First-principles data

Na2CrO4·4H2O (P21/c) by r2SCAN -> Cr 3d electron count per atom (filled states) 3.9, Cr 3d-band center vs. VBM (occupied states) -3.10 eV, O 2p electron count per atom (filled states) 4.9, O 2p-band center vs. VBM (occupied states) -2.12 eV, H 1s electron count per atom (filled states) 0.4, H 1s-band center vs. VBM (occupied states) -6.05 eV
ordered Mg0.5Zn1.5Zr (P4/mmm) by r2SCAN -> ΔHf -0.23 eV/atom